{"compound": "PdF4", "space_group": "Cmce", "system": "ultrathin sheet, 2-layer stack", "method": "MS1", "work function [eV]": 9.5}
{"compound": "rutile-type RuO2", "system": "cadmium atom occupying a ruthenium lattice site, doped with 25% cadmium", "method": "LDA", "remark": "doubtful: the average over energy may be far from the value at the Fermi level itself, and can even change the other way", "density of states N(E) averaged over approximately EF ± 0.4 eV [states/eV per atom]": 0.601}
{"compound": "Nb8In", "space_group": "I4/mmm", "method": "PET-OMAD-S (machine-learned potential)", "min. optical phonon freq. at Γ (imag. as negative) [cm⁻¹]": 70.06}
{"compound": "RaGa2Br6", "space_group": "R3", "system": "ultrathin sheet, 1-layer", "method": "rev-vdW-DF2", "valence band maximum below the vacuum level [eV]": 6.9}
{"compound": "NaGeSbO5", "space_group": "C2/c", "system": "sulfur atom occupying an oxygen lattice site (site 2 of 3), 1-in-20 replacement", "method": "PBEsol", "energy of substitution [eV]": 3.0}
{"compound": "Sc5Bi4Te", "space_group": "I4/m", "method": "r2SCAN", "density of states N(E) averaged over approximately EF ± 0.4 eV [states/eV per atom]": 0.364}
{"compound": "IrGa2", "space_group": "P-62m", "method": "r2SCAN", "ΔEf [eV/atom]": -0.4}
{"compound": "LaGaTeSe", "space_group": "Pm", "method": "r2SCAN", "ΔEf [eV/atom]": -1.4}
{"compound": "rhombohedral Sb", "method": "r2SCAN", "remark": "doubtful", "density of states N(E) averaged over approximately EF ± 0.4 eV [states/eV per atom]": 0.130}
{"compound": "SnGeSi4", "space_group": "I-4m2", "system": "neutral germanium-on-silicon antisite defect (next to 2 Ge and 2 Si), 30-site supercell", "method": "r2SCAN", "average outward relaxation of the first-neighbor shell around the defect [Å]": 0.041, "largest atomic shift in the host crystal [Å]": 0.042}
{"compound": "Ge3Si4", "space_group": "I-4m2", "method": "HSE06", "calculated widest band gap in the vicinity of the Fermi level [eV]": 1.028, "calculated E_gap (HOMO-LUMO) [eV]": 1.028}
{"compound": "orthorhombic WP2(100) surface", "system": "7.9 Å thick film", "method": "HSE06", "remark": "doubtful: it includes the strain energy of another functional's geometry", "surface energy per unit area [J/m²]": 2.8}
{"compound": "LaRu2Ge2", "space_group": "I4/mmm", "method": "PBEsol", "atomic volume [Å³/atom]": 18}
{"compound": "LaPtAuAl2", "space_group": "P4/nmm", "system": "(100) surface, 4.4 Å film", "method": "PET-OMAD-S (machine-learned potential)", "surface energy per unit area [J/m²]": 1.1}
{"compound": "RbCaBrI2(010) surface", "space_group": "P2_1/m", "system": "6.9 Å thick film", "method": "HSE06", "surface energy per unit area [J/m²]": 0.2}
{"compound": "TiIrCoGe(100) surface", "space_group": "I-4m2", "system": "3.8 Å thick film", "method": "r²SCAN+rVV10", "work function [eV]": 3.7}
{"compound": "HfZr5In6(001) surface", "space_group": "Immm", "system": "19.8 Å thick film", "method": "PBEsol", "surface energy per unit area [J/m²]": 1.4}
{"compound": "Pb6CdTe7", "space_group": "I4/mmm", "system": "gallium atom occupying a lead lattice site (site 2 of 3), 1-in-12 replacement", "method": "LDA", "remark": "doubtful: it includes the strain energy of another functional's geometry", "energy of substitution [eV]": 0.7}
{"compound": "BaPtBi3", "space_group": "Pmn21", "system": "(010) surface, 13.1 Å film", "method": "r2SCAN", "density of states N(E) averaged over approximately EF ± 0.2 eV [states/eV per atom]": 0.442}
{"compound": "Ca2N", "space_group": "R-3m", "system": "neutral oxygen interstitial defect, 36-atom supercell, N-rich conditions", "method": "LDA", "remark": "doubtful: it includes the strain energy of another functional's geometry", "formation energy E_f [eV]": -4.8}
{"compound": "Zn2SeTe(010) surface", "space_group": "Cm", "system": "10.4 Å thick film", "method": "PBEsol", "calculated Eg [eV]": 1.7, "measured": "bulk ZnSe0.5Te0.5 (alloy, F-43m): band gap 2.3 eV"}
{"compound": "Ba4CrCuF12", "space_group": "C2/m", "method": "PBEsol", "remark": "doubtful: the cell and its end members may not have kept one structure", "mixing energy relative to Ba2CuF6 and Ba2CrF6 in the Cmce structure [meV/atom]": -83.89}
{"compound": "Cu6MnWSe8", "space_group": "P-4m2", "system": "neutral selenium-on-copper antisite defect (site 2 of 3), 32-site supercell", "method": "r2SCAN", "net spin magnetic moment per cell [μB]": 7, "maximum local spin moment [μB]": 3.854}
{"compound": "MgCd4SeTe4", "space_group": "Cm", "method": "PBEsol", "bulk modulus K [GPa]": 42}